{"compound": "Sb4SeTe5", "space_group": "R-3m", "system": "-2.25% (001) biaxial strain", "method": "PBE+D3(BJ)", "theoretical E_gap [eV]": 0.00}
{"compound": "SnZnO2", "space_group": "P4mm", "method": "LDA (VWN)", "theoretical E_gap [eV]": 1.44}
{"compound": "CoAgSi2", "space_group": "Pmn2_1", "system": "pressure: 6 GPa", "method": "LDA", "theoretical E_gap [eV]": 0.00}
{"compound": "C40 chromium disilicide", "space_group": "P6_222", "method": "HSE06", "theoretical E_gap [eV]": 1.40, "observed": "band gap = 0.35 eV (C40, single crystal)"}
{"compound": "La2O3 (lanthanum(III) oxide)", "space_group": "P6/mmm", "system": "-1% (0001) biaxial strain", "method": "PBEsol", "theoretical E_gap [eV]": 1.33, "observed": "unstrained La2O3 (P-3m1): band gap = 5.5 eV"}
{"compound": "K2AgBiI6", "space_group": "Fm-3m", "system": "pressure: 2 GPa", "method": "PW91", "theoretical E_gap [eV]": 0.59}
{"compound": "rutile titanium(IV) oxide", "space_group": "P4_2/mnm", "system": "+1% (001) biaxial strain", "method": "GW (G0W0 from PBEsol)", "theoretical E_gap [eV]": 3.39, "observed": "unstrained TiO2 (rutile, P42/mnm): band gap = 3.0 eV"}
{"compound": "In2ScAlO6", "space_group": "Cm", "method": "PBE", "theoretical E_gap [eV]": 2.21}